crystal, space group, system, method, remark, substitution energy E_sub [eV]
Si₃CGe₂, Cm, "B substituting for C (site 1 of 2), 1 in 6", optB88-vdW, doubtful: it includes the strain energy of another functional's geometry, -1.12
L12 Pt₃In, -, "Cd substituting for In, 1 in 8", PBEsol, -, 0.87
Mg₆SnPbO₂ (magnesium tin lead oxide), I4/mmm, "B substituting for O, 1 in 6", MACE-MPA-0 (machine-learned potential), -, 6.93
rock-salt HfN, Fm-3m, "Ta substituting for Hf, 1 in 16", MACE-MPA-0 (machine-learned potential), -, 1.72
Zr₂MoRh₃ intermetallic, R-3m, "Hf substituting for Zr, under -1.5% of biaxial strain in the (0001) plane ({111} on the underlying cubic axes), 1 in 8", PBE, -, -0.01
Ta₂NbWAl₁₂ intermetallic, Pmmm, "Cd substituting for Al (site 1 of 6), 1 in 24", PBEsol, -, 0.75
ordered Hf₀.₅Ti₀.₅WSi₂, Pm, "Ge substituting for Si (site 1 of 8), 1 in 16", PBEsol, -, 0.59
ordered NbW₀.₅Mo₀.₅S₄, Pmm2, "In substituting for Nb (site 2 of 2), 1 in 4", r2SCAN+rVV10, -, 4.19
zinc-blende InAs, -, "Ge substituting for As, 1 in 16", MACE-MPA-0 (machine-learned potential), -, 0.73
Y₂LuScO₆ (yttrium lutetium scandium oxide), P3m1, "Sr substituting for Y (site 2 of 2), 1 in 8", PBE, doubtful, 4.42
TaCuS₂ (tantalum copper sulfide), P6₃mc, "Zr substituting for Ta, 1 in 8", PBE, -, -1.35
BiSbBr₆, R3, "Pb substituting for Bi, 1 in 4", LDA, doubtful: it includes the strain energy of another functional's geometry, 0.60